DFT results

| crystal | symmetry | theory | remark | magnetic moment per atom [Bohr magnetons per atom] |
|---|---|---|---|---|
| ScCrO3 (scandium chromite) | R3c | r2SCAN+U | - | 0.00 |
| InNbI8 | Cmcm | r2SCAN+rVV10 | - | 0.00 |
| CaCo4O8 | C2/m | r2SCAN+U | the magnetic order is undecided | 0.00 |
| TbScS3 | R32 | r²SCAN | 4f moments left out | 0.00 |
| K2NbWO6 | Fm-3m | GGA-PBE | - | 0.00 |
| TlLuS2 | P63/mmc | r2SCAN+rVV10 | - | 0.00 |
| Ac2NiCoO6 | P4/mmm | r²SCAN | - | 0.30 |
| Hg2GeO4 | Fddd | GGA-PBE | - | 0.00 |
| CdMoF6 | R-3 | r2SCAN+U | the magnetic order is undecided | 0.25 |
| ordered K0.5Li0.5MnSi2O6 | C2/m | r2SCAN+U | - | 0.00 |
| MgPd4Be3 | P4/mmm | r²SCAN | - | 0.00 |
| PtI4 | I41/a | r2SCAN+rVV10 | - | 0.00 |
| Ag2CoF5 | C2/c | r²SCAN | - | 0.00 |
| LiRuF4 | I41md | r²SCAN | - | 0.00 |
| NaAu3Se2 | P-3m1 | HSE | - | 0.00 |
| CuInS2 (copper indium disulfide) | Pna2_1 | GGA-PBE | - | 0.00 |